First-principles data

We ran r2SCAN+rVV10//rev-vdW-DF2 on C2H5/θ-CuAl2(101) (Al/Cu-terminated) (slab area 1.41 × 10⁻¹⁴ cm² per cell) (remark: not checked against measurements) and found that its adlayer formation energy per adsorbate at 0.7/nm², with gaseous CH4 and H2 as reference states is 0.95 eV, its adlayer formation energy per adsorbate at 2.1/nm², with gaseous CH4 and H2 as reference states is 0.93 eV, its adlayer formation energy per adsorbate at 3.6/nm², with gaseous CH4 and H2 as reference states is 0.95 eV, its adlayer formation energy per adsorbate at 4.3/nm², with gaseous CH4 and H2 as reference states is 0.95 eV, its adlayer formation energy per adsorbate at 5.0/nm², with gaseous CH4 and H2 as reference states is 1.06 eV and its adlayer formation energy per adsorbate at 6.4/nm², with gaseous CH4 and H2 as reference states is 1.19 eV.